Formula & Symmetry & Case & Functional & Remark & Result \\
\hline
tetragonal rutile SnO$_2$ & - & As dopant on an O site (AsO), growth conditions chosen to minimise the dopant's formation energy, chemical potentials of -0.01 eV (As) and -2.73 eV (O) referenced to the elements & r2SCAN with HSE06 band edges & not checked against measurements & formation energy at the VBM for charge state -1 7.76 eV \\
Cu$_2$O & No. 224 & Zr dopant on a Cu site (ZrCu), growth conditions chosen to minimise the dopant's formation energy, chemical potentials of -8.1 eV (Zr) and 0 eV (Cu) referenced to the elements & r2SCAN with HSE06 band edges & an unsure finite-size correction; not checked against measurements & formation energy at the VBM for charge state +3 3.75 eV \\